Simulation summary

r²SCAN with semicore states run on non-crystalline In–Ga–Zn oxide with [In]:[Ga]:[Zn] = 1:3:2, O atom (bonded to 2 Ga and 1 Zn at 1.84 to 1.96 Å), defect-free, quenched sample 1 (remark: such values missed their lab check; a learned potential made the glass; the sign means little, as η is near 1) finished: ¹⁷O QCC (C_Q) = -2.50 MHz
HSE06 run on O-deficient site (V_O) with added S close to the a-Al2O3/a-InGaZnO4 interface, 2.4 Å into the amorphous InGaZnO4 from interface 1 (remark: one site in one model) finished: integrated spin density in charge state +2 = 0.00 Bohr magnetons, shortest bond length of the S atom, to O, charge state +2 = 1.655 angstrom, Q(S) from IAO analysis, charge state +2 = 0.19 e
harmonic transition-state theory on rev-vdW-DF2 run on loss of one H atom from adsorbed CH2CO to the W(110) surface, leaving CHCO* and H* (remark: this method missed its lab check on barriers) finished: log10 of the forward rate constant in s⁻¹ at 200 °C = 9.1, log10 of the forward rate constant in s⁻¹ at 300 °C = 9.9, log10 of the forward rate constant in s⁻¹ at 400 °C = 10.4, lg(k_rev/s⁻¹) at 300 °C, site-normalised, unit coverages = 2.4, log10 of the reaction probability per gas-surface collision at 300 °C = 0.0
LAK on r²SCAN geometries run on InGaZnO4 (amorphous, quench rate = 270 K/ps), Zn atom (bonded to 4 O; 3.59 Å from the defect) at interstitial H (charge +1; as a hydroxyl; nearest metals Zn at 2.3 Å, In at 2.6 Å, Ga at 2.6 Å, Zn at 2.7 Å and In at 3.0 Å) (remark: such values missed their lab check; a learned potential made the glass) finished: QCC C_Q for Zn-67 = 16.9 MHz
r²SCAN+rVV10 run on a free-standing (112) film of 8 cation layers cut from tetragonal (P42/nmc) Hf0.5Zr0.5O2, indexed on a 3.6 × 3.6 × 5.2 Å cell, Hf and Zr in alternate planes, bare (remark: not checked against measurements; the film left that phase as it relaxed, and what it became depends on the search) finished: surface excess stress per side of the slab, parallel to the 5.06 Å cell axis (negative if compressive) = -2.87 N/m, excess stress per surface transverse to the 5.06 Å cell edge (positive values tensile) = -0.37 N/m, excess shear stress abs(σ12) per slab surface (axis 1 along the 5.06 Å lattice vector) = 0.03 N/m
harmonic transition-state theory on rev-vdW-DF2 run on CH3CH2OH(ads) → CH3CHOH(ads) + H(ads) on Rh(111) at a CO precoverage of 9.9 nm⁻², 1.01 nm² cell (remark: this method missed its lab check on clean surfaces' barriers; the barrier may be too high, as the path starts above the reactants' lowest state; the barrier may be too low, as DFT didn't follow the whole path; any barrier to entering the layer is left out) finished: log10(reaction probability per collision from the gas) at 300 °C, site blocking by the layer ignored = -2.9
ωB97M-V//ωB97X-D3(BJ) run on gaseous HfCl2(NMe2), name: dichloro(dimethylamido)hafnium finished: weight of Hf-centered 5d orbitals in the vertical-ionization hole orbital = 61 %, weight of Hf-centered 6s orbitals in the vertical-ionization hole orbital = 32 %, hole-orbital weight outside the occupied free-atom shells (vertical ionization) = 6 %, root-mean-square (RMS) radius of the orbital from which the electron is removed in vertical ionization = 1.6 angstrom
rev-vdW-DF2//r²SCAN+rVV10 run on otherwise hydrogen-terminated Si(001) 2x1 surface, reaction Cl* + H* → HCl(g) (recombinative desorption) at the two atoms of one dimer (Si-Cl and Sn-H), 2.36 nm² cell (remark: not checked against measurements) finished: energy of reaction to the separated products = 2.01 eV, reaction energy, final state = products on the surface before desorption = 1.72 eV, E_des of the gaseous product = 0.29 eV
RPBE//r²SCAN+rVV10 run on clean Ge(001)-2×1, strained by −1.5% in its plane, reaction Si2H6(g) → Si2H5* + H* (dissociative adsorption) at the two atoms of one dimer (bare Ge and bare Ge), 2.48 nm² cell (remark: not checked against measurements) finished: adsorption energy before reaction (negative if bound) = 0.43 eV, E(product) − E(separated reactants) = -0.68 eV
optB88-vdW//rev-vdW-DF2 run on Al(CH3)Cl* → Al(CH3)* + Cl* on the Al-terminated θ-CuAl2(001) surface (remark: this method puts whole depositions too far uphill) finished: ΔE_rxn (species adsorbed separately) = 0.34 eV
ωB97M-V//r²SCAN+rVV10 run on hydrogen-terminated Si(001)-2×1 surface, reaction Si2H6(g) + H* → SiH3* + SiH4(g) (exchange with a surface group; the two bonds swap partners) at a surface Ge atom next to Ge, 2.36 nm² cell (remark: not checked against measurements) finished: adsorption energy before reaction (negative if bound) = -0.48 eV, overall reaction energy, from separated reactants to separated products = -0.48 eV, ΔE_rxn from the separated reactants to the adsorbed products, prior to desorption = -0.76 eV, E_des of the gaseous product = 0.28 eV
r2SCAN run on threefold-coordinated Ge atom bonded to two Ge and one O, close to the SiO2/Ge(001) interface, 0.6 Å into the Ge from interface 1, total charge 0, reaction: Ge-H → bare Ge + H in a nearby bond (remark: one path at one site in one model; not checked against measurements) finished: activation barrier in the forward direction = 1.84 eV, activation energy of the reverse reaction = 0.60 eV, reaction energy, ΔE = 1.24 eV